Calculated properties

When Hf6NiBi2 (P-62m) is calculated with HISS, the mean atomic volume is 21.2 A^3/atom. We ran DFT (r2SCAN) on CaTiBr6 (R-3) and found that its mean atomic volume is 30.2 A^3/atom. When LuZn2 (P6/mmm) is calculated with r2SCAN+SOC, the mean atomic volume is 18.5 A^3/atom. When CdZnTe2 (Amm2) is calculated with AM05, the mean atomic volume is 27.2 A^3/atom.